Simulation summary

Task: estimate the r²SCAN+rVV10 result for a single Pt adatom on Cu(110) under 3% of biaxial compression (remark: not checked against measurements; the adatom is metastable, as it's lower once it enters or rearranges the surface).
Answer: hopping diffusion barrier in the easiest direction 0.479 eV, hopping diffusion barrier in the second easiest direction 2.048 eV and barrier for exchange with a surface atom 0.167 eV

Task: estimate the DFT (PBEsol) result for one Ti adatom on the Rh(111) surface biaxially compressed by 1.5% (remark: not checked against measurements).
Answer: hopping diffusion barrier in the easiest direction 0.293 eV

Q: What does DFT (PBEsol) give for a single Zr atom adsorbed on monolayer 1T-SnS₂ (remark: the same calculation in r2SCAN+rVV10 missed its lab check on barriers)?
A: The hopping diffusion barrier in the easiest direction is 0.780 eV.

Q: What does r²SCAN+rVV10 give for an individual tungsten adatom on a two-monolayer pseudomorphic molybdenum film on Ru(0001) (remark: not checked against measurements; the search for paths was incomplete; a lower route may have been missed; the adatom is partly embedded, or the surface buckles under it; the added element's arrangement is assumed)?
A: The hopping diffusion barrier in the easiest direction is 0.493 eV and the hopping diffusion barrier in the second easiest direction is 0.505 eV.

Task: estimate the DFT (PBEsol) result for an individual ruthenium adatom on a two-monolayer pseudomorphic titanium film on Ta(110) (remark: not checked against measurements; the program warned about an electronic state; the added element's arrangement is assumed).
Answer: hopping diffusion barrier in the easiest direction 0.476 eV

Task: estimate the DFT (PBEsol) result for one Pt ad-atom on Pt(111), θ_S = 1/4 (remark: not checked against measurements; the added element's arrangement is assumed).
Answer: hopping diffusion barrier in the easiest direction 0.603 eV

Task: estimate the r²SCAN+rVV10 result for one Fe adatom on bare α-quartz SiO₂(0001) with a siloxane-closed (Si–O–Si) termination (remark: this method missed its lab check on barriers; a lower route may have been missed).
Answer: hopping diffusion barrier in the easiest direction 0.134 eV and hopping diffusion barrier in the second easiest direction 0.145 eV

Task: estimate the HSE06//r²SCAN+rVV10 result for Ag/ML-WSe₂ (single adatom) at 3% biaxial tension (remark: the same calculation in r2SCAN+rVV10 missed its lab check on barriers).
Answer: hopping diffusion barrier in the easiest direction 0.048 eV

Q: What does r²SCAN+rVV10 give for a single Na atom adsorbed on monolayer 1T-HfS₂ (remark: this method missed its lab check on barriers; may depend on the cell and k-mesh)?
A: The hopping diffusion barrier in the easiest direction is 0.139 eV.

Task: estimate the r²SCAN+rVV10 result for one Ti adatom on the Au(111) surface biaxially compressed by 3% (remark: not checked against measurements; the adatom is metastable, as it's lower once it enters or rearranges the surface).
Answer: hopping diffusion barrier in the easiest direction 0.064 eV

Task: estimate the rev-vdW-DF2 result for Pt/TaC(100) (single adatom, bare surface) (remark: the same calculation in r2SCAN+rVV10 missed its lab check on barriers).
Answer: hopping diffusion barrier in the easiest direction 0.372 eV

Q: What does RPBE give for an individual tungsten adatom on a two-monolayer pseudomorphic rhodium film on Ir(111) (remark: not checked against measurements; the added element's arrangement is assumed)?
A: The hopping diffusion barrier in the easiest direction is 0.499 eV.

Q: What does DFT (PBEsol) give for a single Mn atom adsorbed on monolayer 1T-ZrS₂ (remark: the same calculation in r2SCAN+rVV10 missed its lab check on barriers; a closer site of lower spin may have been missed)?
A: The hopping diffusion barrier in the easiest direction is 0.911 eV.

Q: What does r²SCAN+rVV10 give for a single Au adatom on monolayer MoS2 under 1.5% of biaxial tension (remark: this method missed its lab check on barriers)?
A: The hopping diffusion barrier in the easiest direction is 0.071 eV.

Q: What does DFT (PBEsol) give for a Sb adatom on Hf(0001) (remark: the same calculation in r2SCAN+rVV10 missed its lab check on barriers)?
A: The hopping diffusion barrier in the easiest direction is 0.077 eV.

Task: estimate the DFT (PBEsol) result for a single Cr adatom on Si(111), with one Cl on each top Si atom (remark: the same calculation in r2SCAN+rVV10 missed its lab check on barriers; the adatom is metastable, as it's lower once it enters or rearranges the surface).
Answer: hopping diffusion barrier in the easiest direction 0.165 eV

Task: estimate the DFT (PBEsol) result for a single In adatom on bare β-Si3N4(0001) (remark: the same calculation in r2SCAN+rVV10 missed its lab check on barriers; the adatom is metastable, as it's lower once it enters or rearranges the surface; the surface is metastable, as it has a lower form).
Answer: hopping diffusion barrier in the easiest direction 0.427 eV

Task: estimate the r²SCAN+rVV10 result for Pd₁ on H-passivated diamond(111) (one H per top C atom) (remark: this method missed its lab check on barriers).
Answer: hopping diffusion barrier in the easiest direction 0.051 eV

Q: What does RPBE give for a single zinc adatom on the clean (001) face of tetragonal W₂N isostructural with β-Mo₂N (remark: the same calculation in r2SCAN+rVV10 missed its lab check on barriers; the surface is metastable, as it has a lower form)?
A: The hopping diffusion barrier in the easiest direction is 0.602 eV and the hopping diffusion barrier in the second easiest direction is 0.642 eV.

Q: What does rev-vdW-DF2 give for a single N atom adsorbed on monolayer 1T-PtS₂ (remark: the same calculation in r2SCAN+rVV10 missed its lab check on barriers; the adatom is metastable, as it's lower once it enters or rearranges the surface; it may sink or react before it hops)?
A: The hopping diffusion barrier in the easiest direction is 1.603 eV.

Task: estimate the RPBE result for a single Ni adatom on Zn(0001) (remark: the same calculation in r2SCAN+rVV10 missed its lab check on barriers; the adatom is partly embedded, or the surface buckles under it).
Answer: hopping diffusion barrier in the easiest direction 0.107 eV and barrier for exchange with a surface atom 0.498 eV

Q: What does RPBE give for a single Al adatom on Al(111) under 3% biaxial tensile strain (remark: not checked against measurements)?
A: The hopping diffusion barrier in the easiest direction is 0.056 eV.

Task: estimate the rev-vdW-DF2 result for a single Ag adatom on monolayer h-BN under 3% of biaxial tension (remark: the same calculation in r2SCAN+rVV10 missed its lab check on barriers).
Answer: hopping diffusion barrier in the easiest direction 0.006 eV

Task: estimate the RPBE result for a single S adatom on Zr(0001) (remark: the same calculation in r2SCAN+rVV10 missed its lab check on barriers; the program warned about an electronic state; the slab's magnetism may be an artefact).
Answer: hopping diffusion barrier in the easiest direction 0.170 eV